Simulation summary

- amorphous indium gallium zinc oxide with an atomic ratio of In:Ga:Zn = 2:3:1, O atom (bonded to 3 In and 1 Zn at 2.01 to 2.27 Å), defect-free, melt-quenched sample 1: r2SCAN with semicore states (remark: such values missed their lab check; a learned potential made the glass) quadrupole coupling C_Q of ¹⁷O -1.77 MHz
- amorphous InGaZnO₄ (a-InGaZnO₄), O atom (bonded to 3 Ga; 3.00 Å from the defect) at an O vacancy holding two H (charge 0; as two H on metals; the missing O was bonded to 1 In and 2 Ga; nearest metals Ga at 2.0 Å, Ga at 2.0 Å, In at 2.4 Å, Zn at 2.9 Å and Zn at 3.0 Å): LAK on r2SCAN geometries (remark: such values missed their lab check; a learned potential made the glass) quadrupole coupling C_Q of ¹⁷O 4.79 MHz
- amorphous In-Zn oxide (In:Zn = 2:1), O atom (bonded to 4 In; 3.12 Å from the defect) at an O vacancy holding two H (charge 0; as two H on metals; the missing O was bonded to 4 In; nearest metals In at 2.1 Å, In at 2.2 Å, In at 2.7 Å, In at 3.0 Å and In at 3.5 Å): HSE06 on r2SCAN geometries (remark: such values missed their lab check; a learned potential made the glass; the structure isn't a minimum in HSE06) quadrupole coupling C_Q of ¹⁷O 1.95 MHz
- amorphous indium gallium zinc oxide with an atomic ratio of In:Ga:Zn = 2:1:1, O atom (bonded to 2 In, 1 Ga and 1 Zn at 1.87 to 2.26 Å), defect-free, melt-quenched sample 3: r2SCAN with semicore states (remark: such values missed their lab check; a learned potential made the glass) quadrupole coupling C_Q of ¹⁷O 2.28 MHz